Simulation summary

compound & symmetry & theory & calculated band-gap energy [eV] \\
\hline
Br$_{6}$LiNaU & P-31c & r²SCAN+U & 1.78 \\